Compound, Space group, Case, Theory, Remark, Result
InCu7O4, P2/m, "(100) biaxial strain, ε = -1.5%", PBE+U, doubtful, hole mass (harmonic mean over directions) 0.877 m_e
HfZr2Zn, Fm-3m, -, PET-OMat-S (machine-learned potential), -, elastic constant C11 81.31 GPa; elastic constant C12 94.29 GPa; elastic constant C44 65.56 GPa
GeSi11, Cm, -, GGA-PBE, doubtful, electron effective mass 0.27 electron masses
Ge2Si, Pmn21, -4.5% strain applied along the [001] axis, MACE-MPA-0 (machine-learned potential), -, "energy relative to the unstrained cell 10.79 meV/atom; uniaxial stress, positive in tension -3.255 GPa"
AgCrP2Se6, C2, -, r²SCAN+rVV10, -, largest spin moment on one atom 3.118 μB
PdNi, P-3m1, -, PET-OMat-S (machine-learned potential), -, shear modulus (Hill average) 50.70 GPa; Young's modulus (Hill average) 138.8 GPa; elastic constant C11 254.3 GPa; elastic constant C12 149.6 GPa; elastic constant C13 124.6 GPa; elastic constant C33 279.7 GPa
TeMoO6, Pm, -, r²SCAN, doubtful, density of states within about 0.2 eV of the Fermi level 0.059 states/eV per atom
ScGaAl2O6, R3, -, LDA, -, lattice constant a 4.918 Å; lattice constant c 13.38 Å; density 4.702 g/cm³; mean distance to the nearest neighbour 1.887 Å; shortest distance from Sc to its first shell of neighbours 2.004 Å; longest distance from Sc to its first shell of neighbours 2.179 Å
Ni3Sn2Bi2, C2/m, "(001) biaxial strain, ε = +0.75%", GGA-PBEsol, -, "density of states within about 0.2 eV of the Fermi level 0.464 states/eV per atom; energy relative to the unstrained cell 0.887 meV/atom; mean in-plane stress, positive in tension 1.048 GPa"
Pt2SSe3, Pm, Pm order with 33% unlike pairs, rev-vdW-DF2, -, density of states within about 0.4 eV of the Fermi level 0.284 states/eV per atom; energy relative to the P2/m order 1.907 meV/atom
gamma-Nb4N3, -, "(001) biaxial strain, ε = +3%", PW91, -, density of states within about 0.2 eV of the Fermi level 0.431 states/eV per atom
HfNbN2, C2/m, -, PET-MAD-S 1.6 (machine-learned potential), -, volume 11.3 Å³ per atom
Ag3NbO4, C2/c, -, MACE-MPA-0 (machine-learned potential), -, volume 16.7 Å³ per atom
RuIrCuAl, P4mm, -, RPBE, -, density of states within about 0.2 eV of the Fermi level 0.926 states/eV per atom; mean Fermi velocity 2.538 10⁵ m/s
AlB2-type erbium disilicide, -, "(0001) biaxial strain, ε = -1%", r²SCAN, -, largest spin moment on one atom 2.721 μB
Mn2Ni2N, Cmmm, at p = 12 GPa, GGA-PBE, -, magnetic moment 1.18 μB per atom
Ga2CS, R3m, -, SevenNet-l3i5+D3(BJ) (machine-learned potential), -, elastic constant C44 28.60 GPa
TiSnSe4, P-3m1, -, PBE+D3(BJ), -, density of states at the Fermi level 0.189 states/eV per atom
Sr2LaNi4O8, Amm2, -, PBE+U, -, largest spin moment on one atom 1.720 μB
Cd2SeTe, R-3m, -, LDA, -, density of states within about 0.2 eV of the Fermi level 0.348 states/eV per atom; mean Fermi velocity 4.892 10⁵ m/s
MgZnPI, P3m1, at 4 GPa, PBE+D3, -, volume 25.5 Å³ per atom
ReWS2Se2, P3m1, -, PBE+D3(BJ), -, volume 18.3 Å³ per atom
NbReS2Se2, P3m1, -, r²SCAN, -, density of states within about 0.2 eV of the Fermi level 0.709 states/eV per atom
Ba3Ti2SnO9, Cmmm, "(010) biaxial strain, ε = -0.75%", GGA-PBEsol, -, longest distance from Ba to its first shell of neighbours 2.906 Å; strain normal to the (010) plane 0.455 %
HfPtSi, F-43m, -, LAK, -, lowest optical phonon at the zone centre (negative if imaginary) 179.5 cm⁻¹
VFeSb, F-43m, on the lattice of NbFeSb, GGA-PBE, -, lowest optical phonon at the zone centre (negative if imaginary) 172.0 cm⁻¹
NaAgCl2, P4/mmm, "+2.4% (110) biaxial strain, out-of-plane dimension fixed", r²SCAN, -, theoretical smallest direct gap 3.872 eV
Co6TaGeSi, P-6, spins ferromagnetic, LDA, doubtful: it includes the strain energy of another functional's geometry, formation energy -0.17 eV per atom
Mg3GaAlO6, R3m, +1% strain applied along the [0001] axis, r²SCAN, -, volume 10.8 Å³ per atom
PbZn2N2, P-3m1, -, GGA-PBE, -, shear modulus (Hill average) 49.51 GPa; Young's modulus (Hill average) 129.0 GPa; elastic constant C11 187.6 GPa; elastic constant C12 68.42 GPa; elastic constant C13 78.85 GPa; elastic constant C33 157.2 GPa
YBO3 (yttrium orthoborate), Pm-3m, -, r²SCAN, -, formation energy -2.53 eV per atom
Fe2PtNi5, Pmmm, "(100) biaxial strain, ε = -1.2%", GGA-PBEsol, -, longest distance from Fe to its first shell of neighbours 2.578 Å; strain normal to the (100) plane 1.361 %